1. monoclinic Ga<sub>2</sub>AlB<sub>2</sub>As<sub>5</sub> (Cm, #8): DFT-LDA (remark: doubtful: it includes the strain energy of another functional's geometry) energy relative to the Cm order with 42% unlike pairs -5.282 meV/atom